{"formula": "MoNi3", "sg": "Pmmm", "xc": "RPA@r²SCAN", "total energy with respect to the Pmmn structure [meV per atom]": 80.01}
{"formula": "rhombohedral Au₂InSn", "sg": "R3m", "xc": "optB88-vdW", "remark": "doubtful: it includes the strain energy of another functional's geometry", "total energy with respect to the Pmmn structure [meV per atom]": 74.21}